{"formula": "YScAuGa", "sg": "P-43m", "case": "-1.6% biaxial strain in the (001) plane", "xc": "DFT (PBEsol)", "V/N [Å³ per atom]": 20}
{"formula": "L10 PtCo", "case": "spin-paired calculation", "xc": "AM05", "remark": "doubtful: it includes the strain energy of another functional's geometry", "total energy with respect to the ferromagnetically initialised solution [meV per Co atom]": 315.0}